Computed values

Cu segregant at the Ta-terminated Ir(111)/WC-type TaN(0001) coincidence interface, solute coverage 1 atom per 1.02 nm², 16:13 coincidence cell, 13.9° rotation, TaN strained 2.7% and 2.7% | PBEsol (remark: the same calculation in r2SCAN missed its lab check; an idealized interface, with no sites tried inside the TaN; the conductor would break within itself first) | change in Griffith work of interfacial separation per solute atom (Rice-Wang, negative if embrittling), solute on the TaN fracture surface: -0.37 eV
Mo at the Ru(0001)/TiN(111) coincidence interface with Ti-terminated TiN, solute coverage 1 atom per 1.01 nm², 16:13 coincidence cell, 13.9° rotation, TiN strained 0.3% and 0.3% | PBEsol (remark: the same calculation in r2SCAN missed its lab check; an idealized interface, with no sites tried inside the TiN; the conductor would break within itself first) | change in Griffith work of interfacial separation per solute atom (Rice-Wang, negative if embrittling), solute on the TiN fracture surface: 2.50 eV
P substituting for W at the (211) twin boundary in C11b WSi2, one solute atom per 0.85 nm² | r²SCAN (remark: not checked against measurements) | ΔW<sub>sep</sub> per solute atom (Rice-Wang), solute at the most stable site of either fracture surface, negative for embrittlement: -2.63 eV | change in the Griffith work of interfacial separation due to the solute (most stable site on either fracture surface): -0.49 J m⁻² | surface segregation energy from a substitutional site in bulk WSi<sub>2</sub>, solute at its most stable site on either fracture surface (negative if bound): -5.20 eV
grain-boundary Ru in fcc Cu (Σ9 asymmetric tilt, planes (111)/(-1-15), axis [1-10]), one solute per 1.00 nm² of boundary area | PBEsol (remark: only its sign in r2SCAN was checked against measurements) | ΔW<sub>sep</sub> per solute atom (Rice-Wang), solute at the most stable site of either fracture surface, negative for embrittlement: 0.12 eV
N at the Cu(111)/Ta<sub>2</sub>N(0001) coincidence interface (trigonal Ta<sub>2</sub>N, Ta-terminated), solute coverage 1 atom per 0.72 nm², 13:9 coincidence cell, 13.9° rotation, Ta<sub>2</sub>N strained -1.2% and -1.2% | RPBE (remark: the same calculation in r2SCAN missed its lab check; an idealized interface, with no sites tried inside the Ta2N; the conductor would break within itself first) | Δ(2γ_int) per solute atom in the Rice-Wang model, solute on the Cu fracture surface (negative = embrittling): 1.77 eV
Sn at the fcc Rh Σ5 (310)[001] symmetric tilt GB, one solute per 0.91 nm² of boundary area | PBEsol (remark: only its sign in r2SCAN was checked against measurements) | ΔW<sub>sep</sub> per solute atom (Rice-Wang), as-cleaved solute site, negative for embrittlement: -0.88 eV
Ta segregant at the N-terminated Cu(111)/WC-type TaN(0001) coincidence interface, solute coverage 1 atom per 0.66 nm², 4:3 coincidence cell, 30° rotation, TaN strained -0.6% and -0.6% | PBEsol (remark: the same calculation in r2SCAN missed its lab check; an idealized interface, with no sites tried inside the TaN; the two sides sheared, so it depends on the coverage; the fracture surfaces are metastable) | Δ(2γ_int) per solute atom in the Rice-Wang model, solute on the Cu fracture surface (negative = embrittling): 2.92 eV
Cl substituting for Si at the coincidence interface of Si-terminated CoSi2(111) with Ti(0001), one solute atom per 0.86 nm², matched at 7:12 surface cells, rotated by 10.9°, Ti strained by -2.2% and -2.2% | RPBE (remark: the same calculation in r2SCAN missed its lab check; an idealized interface, with no sites tried inside the Ti; the partner has distorted; the fracture surfaces are metastable; the interface was relaxed in a higher electronic state; the conductor would break within itself first) | Δ(2γ_int) per solute atom in the Rice-Wang model, solute on the Ti fracture surface (negative = embrittling): -2.92 eV
interfacial S in the Cu(111)/bcc-Ta(110) coincidence-lattice supercell, 0.78 nm² of interface per solute atom, supercell with 14:10 surface cells, rotation angle 10.2°, in-plane strains in Ta of 3.1% and -2.7% | r²SCAN (remark: this method missed its lab check; an idealized interface, with no sites tried inside the Ta; the conductor would break within itself first) | Δ(2γ_int) per solute atom in the Rice-Wang model, solute on the Ta fracture surface (negative = embrittling): -2.96 eV | solute-induced change in work of separation, with the solute on the Ta side after fracture: -0.61 J m⁻²
H segregated at the Σ3 (112)[1-10] symmetric tilt grain boundary in fcc Al, one solute per 0.78 nm² of boundary area | r²SCAN (remark: only its sign was checked against measurements) | ΔW<sub>sep</sub> per solute atom (Rice-Wang), as-cleaved solute site, negative for embrittlement: -0.40 eV | change in ideal work of separation per area, solute remaining where cleavage leaves it: -0.08 J m⁻²
N at the Cu(111)/Ru(0001) coincidence interface, 0.72 nm² of interface per solute atom, supercell with 13:12 surface cells, rotation angle 16.1°, in-plane strains in Ru of -2.7% and -2.7% | RPBE (remark: the same calculation in r2SCAN missed its lab check; an idealized interface, with no sites tried inside the Ru; the conductor would break within itself first) | Δ(2γ_int) per solute atom in the Rice-Wang model, solute on the Ru fracture surface (negative = embrittling): -1.29 eV
Mo solute at the (10-11)[1-210] symmetrical tilt grain boundary in hcp Ru, one solute per 0.66 nm² of boundary area | r²SCAN (remark: only its sign was checked against measurements) | ΔW<sub>sep</sub> per solute atom (Rice-Wang), as-cleaved solute site, negative for embrittlement: 0.37 eV | change in ideal work of separation per area, solute remaining where cleavage leaves it: 0.09 J m⁻²
grain-boundary Zn in bcc Mo, S3 (111)[1-10] symmetric tilt boundary, one solute per 0.69 nm² of boundary area | PBEsol (remark: only its sign in r2SCAN was checked against measurements) | ΔW<sub>sep</sub> per solute atom (Rice-Wang), as-cleaved solute site, negative for embrittlement: -0.77 eV
O at the Mo(110)/Ti(0001) coincidence interface, 1.05 nm² of interface per solute atom, supercell with 15:14 surface cells, rotation angle 0.4°, in-plane strains in Ti of 1.4% and -0.6% | r²SCAN (remark: this method missed its lab check; an idealized interface, with no sites tried inside the Ti; the partner has distorted; a lower, rearranged form isn't counted; the host has moments that may be an artifact) | Δ(2γ_int) per solute atom in the Rice-Wang model, solute on the Ti fracture surface (negative = embrittling): -1.05 eV | solute-induced change in work of separation, with the solute on the Ti side after fracture: -0.16 J m⁻²
Mn segregant at the N-terminated Cu(111)/TiN(111) coincidence interface, solute coverage 1 atom per 0.66 nm², 4:3 coincidence cell, 30° rotation, TiN strained -2.4% and -2.4% | r²SCAN (remark: this method missed its lab check; an idealized interface, with no sites tried inside the TiN) | change in Griffith work of interfacial separation per solute atom (Rice-Wang, negative if embrittling), solute on the TiN fracture surface: -1.02 eV | shift in the work of separation per unit interface area due to segregation, for cleavage leaving the solute on TiN: -0.25 J m⁻²
interstitial H at the coincidence interface of B20 CoSi(001) with Ta-terminated WC-type TaN(0001), solute coverage 1 atom per 1.54 nm², 8:21 coincidence cell, 0° rotation, TaN strained -0.5% and -1.5% | r²SCAN (remark: this method missed its lab check; an idealized interface, with no sites tried inside the TaN; the host has moments that may be an artifact; the interface was relaxed in a higher electronic state; the conductor would break within itself first) | change in Griffith work of interfacial separation per solute atom (Rice-Wang, negative if embrittling), solute on the CoSi fracture surface: -0.34 eV | shift in the work of separation per unit interface area due to segregation, for cleavage leaving the solute on CoSi: -0.04 J m⁻²
Ni substituting for Al at the (101)[010] symmetric tilt grain boundary in θ-CuAl2, one solute atom per 0.92 nm² | RPBE (remark: not checked against measurements; a lower structure of the clean boundary exists) | ΔW<sub>sep</sub> per solute atom (Rice-Wang), solute at the most stable site of either fracture surface, negative for embrittlement: 0.63 eV
(110) twin boundary of MnP-structure NiSi doped with C on an interstitial site, one solute per 0.68 nm² of boundary area | r²SCAN (remark: not checked against measurements; the fracture surfaces are metastable) | ΔW<sub>sep</sub> per solute atom (Rice-Wang), solute at the most stable site of either fracture surface, negative for embrittlement: -1.05 eV | change in the Griffith work of interfacial separation due to the solute (most stable site on either fracture surface): -0.25 J m⁻² | free-surface segregation energy ΔE<sub>seg</sub>^FS in NiSi, relative to the solute on an interstitial bulk site, for the most stable site on either fracture surface (negative = segregation favored): -1.80 eV
Cu segregant at the N-terminated Ir(111)/TiN(111) coincidence interface, solute coverage 1 atom per 1.02 nm², 16:13 coincidence cell, 13.9° rotation, TiN strained 0.8% and 0.8% | PBEsol (remark: the same calculation in r2SCAN missed its lab check; an idealized interface, with no sites tried inside the TiN) | Δ(2γ_int) per solute atom in the Rice-Wang model, solute on the Ir fracture surface (negative = embrittling): -1.01 eV
Si at the coincidence interface of Ir(111) with Si-terminated 3C-SiC(111), solute coverage 1 atom per 0.77 nm², 4:3 coincidence cell, 30° rotation, SiC strained 1.9% and 1.9% | PBEsol (remark: the same calculation in r2SCAN missed its lab check; an idealized interface, with no sites tried inside the SiC; the conductor would break within itself first) | Δ(2γ_int) per solute atom in the Rice-Wang model, solute on the Ir fracture surface (negative = embrittling): -0.39 eV
interstitial nitrogen at the coincidence interface joining Si-terminated CoSi<sub>2</sub>(111) and Ta-terminated WC-type TaN(0001), solute coverage 1 atom per 0.86 nm², 7:12 coincidence cell, 10.9° rotation, TaN strained -2.2% and -2.2% | RPBE (remark: the same calculation in r2SCAN missed its lab check; an idealized interface, with no sites tried inside the TaN; the conductor would break within itself first) | change in Griffith work of interfacial separation per solute atom (Rice-Wang, negative if embrittling), solute on the TaN fracture surface: -1.81 eV
C interstitial at the coincidence-lattice interface between NiAl(110) and Ru(0001), 0.93 nm² of interface per solute atom, supercell with 8:15 surface cells, rotation angle 30°, in-plane strains in Ru of -0.2% and -2.2% | PBEsol (remark: the same calculation in r2SCAN missed its lab check; an idealized interface, with no sites tried inside the Ru; the conductor would break within itself first) | change in Griffith work of interfacial separation per solute atom (Rice-Wang, negative if embrittling), solute on the NiAl fracture surface: 0.45 eV
S at the Ir(111)/α-quartz SiO<sub>2</sub>(0001) coincidence interface with O-terminated SiO<sub>2</sub>, solute coverage 1 atom per 0.83 nm², 13:4 coincidence cell, 13.9° rotation, SiO<sub>2</sub> strained -0.4% and -0.4% | r²SCAN (remark: this method missed its lab check; an idealized interface, with no sites tried inside the SiO2; the partner has distorted; the fracture surfaces are metastable; the bare oxygen-rich face may have a lower form) | Δ(2γ_int) per solute atom in the Rice-Wang model, solute on the Ir fracture surface (negative = embrittling): -2.08 eV | solute-induced change in work of separation, with the solute on the Ir side after fracture: -0.40 J m⁻²
Cl substituting for Ti at the metastable form of the coincidence interface of C54 TiSi2(001) with N-terminated TiN(111), solute coverage of one atom per 1.38 nm², surface unit cells matched 7:19, relative rotation 4.2°, -3.1% and -3.6% strain on TiN, a < b < c setting | PBEsol (remark: the same calculation in r2SCAN missed its lab check; an idealized interface, with no sites tried inside the TiN; the clean interface may be only metastable; the fracture surfaces are metastable; the conductor would break within itself first) | change in Griffith work of interfacial separation per solute atom (Rice-Wang, negative if embrittling), solute on the TiSi<sub>2</sub> fracture surface: -5.21 eV
W at the Mo(110)/TiN(111) coincidence interface with N-terminated TiN, solute coverage 1 atom per 0.98 nm², 14:13 coincidence cell, 0.8° rotation, TiN strained 0.2% and -2.7% | PBEsol (remark: the same calculation in r2SCAN missed its lab check; an idealized interface, with no sites tried inside the TiN; the fracture surfaces are metastable) | change in Griffith work of interfacial separation per solute atom (Rice-Wang, negative if embrittling), solute on the TiN fracture surface: -1.25 eV
Al substituting for Mo at the (112)[1-10] symmetric tilt grain boundary in C11b MoSi2, one solute atom per 0.82 nm² | r²SCAN (remark: not checked against measurements) | ΔW<sub>sep</sub> per solute atom (Rice-Wang), solute at the most stable site of either fracture surface, negative for embrittlement: -2.01 eV | change in the Griffith work of interfacial separation due to the solute (most stable site on either fracture surface): -0.39 J m⁻² | surface segregation energy from a substitutional site in bulk MoSi<sub>2</sub>, solute at its most stable site on either fracture surface (negative if bound): -3.53 eV
interstitial H at the coincidence interface of Al<sub>3</sub>Sc(111) with O-terminated α-quartz SiO<sub>2</sub>(0001), solute coverage 1 atom per 0.87 nm², 3:4 coincidence cell, 30° rotation, SiO<sub>2</sub> strained 1.7% and 1.7% | RPBE (remark: the same calculation in r2SCAN missed its lab check; an idealized interface, with no sites tried inside the SiO2; the partner has distorted; a lower structure may exist; the conductor would break within itself first; the fracture surfaces are metastable; the bare oxygen-rich face may have a lower form) | change in Griffith work of interfacial separation per solute atom (Rice-Wang, negative if embrittling), solute on the Al<sub>3</sub>Sc fracture surface: -0.04 eV
interstitial N atom at the 3C-SiC(111)/tetragonal MoSi<sub>2</sub>(110) coincidence interface with Si termination on the SiC side, solute coverage 1 atom per 0.71 nm², 4:9 coincidence cell, 0.1° rotation, SiC strained -2% and -2.3% | r²SCAN (remark: this method missed its lab check; an idealized interface, with no sites tried inside the SiC) | change in Griffith work of interfacial separation per solute atom (Rice-Wang, negative if embrittling), solute on the MoSi<sub>2</sub> fracture surface: 0.31 eV | shift in the work of separation per unit interface area due to segregation, for cleavage leaving the solute on MoSi<sub>2</sub>: 0.07 J m⁻²
H segregated at the Σ3 (111)[1-10] symmetric tilt grain boundary in fcc Ir, one solute per 0.77 nm² of boundary area | PBEsol (remark: only its sign in r2SCAN was checked against measurements) | ΔW<sub>sep</sub> per solute atom (Rice-Wang), as-cleaved solute site, negative for embrittlement: -1.43 eV
Si substituting for Rh at the Σ3 (112)[1-10] symmetric tilt grain boundary in CsCl-type RhAl, one solute atom per 0.87 nm² | PBEsol (remark: not checked against measurements) | ΔW<sub>sep</sub> per solute atom (Rice-Wang), solute at the most stable site of either fracture surface, negative for embrittlement: -2.31 eV
Cl substituting for Si at the coincidence interface of B20 CoSi(001) with N-terminated TiN(111), solute coverage 1 atom per 1.15 nm², 6:15 coincidence cell, 0° rotation, TiN strained 1.5% and -2.4% | RPBE (remark: the same calculation in r2SCAN missed its lab check; an idealized interface, with no sites tried inside the TiN; the host has moments that may be an artifact; the interface was relaxed in a higher electronic state) | change in Griffith work of interfacial separation per solute atom (Rice-Wang, negative if embrittling), solute on the CoSi fracture surface: -2.89 eV
Σ5 (310)[001] symmetric tilt coincidence-site-lattice boundary in CsCl-type IrAl with Cl occupying the Ir site, one solute per 0.85 nm² of boundary area | PBEsol (remark: not checked against measurements) | ΔW<sub>sep</sub> per solute atom (Rice-Wang), as-cleaved solute site, negative for embrittlement: -3.39 eV